First-principles data

## thermal ALD of Ru on the Ru(0001) surface from bis(cyclopentadienyl)ruthenium and H$_{2}$O, doses: 10 Pa for 2 s then 100 Pa for 10 s, with 5 s purges
a mean-field microkinetic model on rev-vdW-DF2 (worse than guessing on published processes) results
remark: this model missed its lab check; the model has no sink for the precursor's carbon, so any that stays limits growth; self-limited growth, with solid RuO2 favoured
net Ru deposition per ALD cycle at 400 °C: 2.0 atoms/nm²

## thermal ALD of RuSi on Ru/Si-terminated CsCl-type RuSi(110) from Ru(tmm)(CO)3, then SiH2Cl2, doses: 10 Pa for 2 s then 100 Pa for 10 s, with 5 s purges, tmm: trimethylenemethane
a mean-field microkinetic model on RPBE//rev-vdW-DF2 (worse than guessing on published processes) results
remark: this model missed its lab check; the model has no sink for the precursor's carbon, so any that stays limits growth; some by-products' volatility is assumed; no growth of RuSi; that may be false, as this functional puts deposition too far uphill
net Ru deposition per ALD cycle at 100 °C: 0.00 atoms/nm²
net Si deposition per ALD cycle at 100 °C: 0.00 atoms/nm²
net Ru deposition per ALD cycle at 200 °C: 0.00 atoms/nm²
net Si deposition per ALD cycle at 200 °C: 0.00 atoms/nm²
net Ru deposition per ALD cycle at 300 °C: 0.00 atoms/nm²
net Si deposition per ALD cycle at 300 °C: 0.00 atoms/nm²